DFT results

crystal, case, theory, remark, result
a-In–Ga–Zn–O with cation ratio In:Ga:Zn = 1:1:2, "O atom (bonded to 1 In and 3 Zn; 2.99 Å from the defect) at interstitial H (charge -1; as H on metal; nearest metals Zn at 1.7 Å, In at 2.0 Å, Zn at 2.5 Å, Ga at 3.1 Å and Zn at 3.1 Å)", HSE06 on r2SCAN geometries, such values missed their lab check; a learned potential made the glass; usually not the lowest form at this charge, quadrupole coupling C_Q of ¹⁷O -2.48 MHz
reaction Zn(C2H5)(dmap)* → Zn(C2H5)* + dmap* on Cu(111), dmap: 1-dimethylamino-2-propoxide, harmonic transition-state theory on RPBE//rev-vdW-DF2, "DFT didn't follow the whole path; the reactant is unbound in this method, so this means little", log10 of the forward rate constant in s⁻¹ (200 °C) 9.2; log10 of the forward rate constant in s⁻¹ (300 °C) 9.8; log10 of the forward rate constant in s⁻¹ (400 °C) 10.2